Formula; Symmetry; System; Method; Remark; Surface energy [J/m²]
AlZrTe2; P-3m1; (01-13) surface; r2SCAN; perhaps lowered by a distortion; 0.09